DFT results

Task: estimate the r2SCAN+rVV10 result for K4 Np3 S8 Ti1 in R-3m, No. 166.
Answer: net moment 0.8 μB per atom

Q: What does r2SCAN+U give for Co1 O6 Sr2 Zr1 in Fm-3m, No. 225?
A: The net moment is 0.0 μB per atom.

Task: estimate the r²SCAN result for Fe3 Mn1 Si8 in P4/mmm, No. 123.
Answer: net moment 0.1 μB per atom

Task: estimate the r²SCAN result for Rb1 S8 V4 in C2/m, No. 12.
Answer: net moment 0.4 μB per atom

Task: estimate the r2SCAN+U result for Mn1 O4 Ti1 in P2/c, No. 13.
Answer: net moment 0.0 μB per atom

Q: What does r²SCAN give for K3 O8 Rb1 Ru2 in P-3m1, No. 164?
A: The net moment is 0.0 μB per atom.

Task: estimate the r²SCAN result for Ag4 F7 Na1 in P1, No. 1.
Answer: net moment 0.0 μB per atom

Q: What does r²SCAN give for Ba3 Ga4 In2 in P3m1, No. 156?
A: The net moment is 0.0 μB per atom.

Q: What does r²SCAN give for Cu1 Pd9 V2 in P4/mmm, No. 123?
A: The net moment is 0.0 μB per atom.

Q: What does r²SCAN give for Co1 Ga3 Y4 in Pmm2, No. 25?
A: The net moment is 0.1 μB per atom.

Q: What does r2SCAN+rVV10 give for Ag1 Br6 U1 in C2, No. 5?
A: The net moment is 0.0 μB per atom.

Task: estimate the r²SCAN result for Fe1 In2 Pd8 in Immm, No. 71.
Answer: net moment 0.0 μB per atom

Task: estimate the r²SCAN result for Ge4 Np2 Tc3 in P2₁/c, No. 14.
Answer: net moment 0.8 μB per atom

Q: What does r2SCAN+rVV10 give for RuHBrCl6 in C2?
A: The net moment is 0.0 μB per atom.

Q: What does r²SCAN give for Cr1 Ti1 V4 in P2₁/m, No. 11?
A: The net moment is 0.0 μB per atom.

Q: What does r²SCAN give for Ag4 Sc5 Y1 in P4/mmm, No. 123?
A: The net moment is 0.0 μB per atom.

Task: estimate the r²SCAN result for Mn1 Ni1 Rh2 in P4/mmm, No. 123.
Answer: net moment 0.0 μB per atom

Q: What does r2SCAN+U give for cubic BaPuO₃?
A: The net moment is 0.0 μB per atom.

Q: What does r2SCAN+U give for CoV3(PO4)4 in P1?
A: The net moment is 0.1 μB per atom.

Task: estimate the r²SCAN result for Zr4Mn3Ir in P2/m.
Answer: net moment 0.0 μB per atom

Q: What does r2SCAN+U give for K2 O6 Sb1 U1 in Fm-3m, No. 225?
A: The net moment is 0.0 μB per atom.

Q: What does r²SCAN give for Cu2 F9 Hg1 Rb3 in P-3m1, No. 164?
A: The net moment is 0.1 μB per atom.

Q: What does r²SCAN give for Al1 La3 Mn1 S7 in P6₃, No. 173?
A: The net moment is 0.0 μB per atom.

Q: What does r2SCAN+U give for Cu1 O3 Rh1 in Cmmm, No. 65?
A: The net moment is 0.0 μB per atom.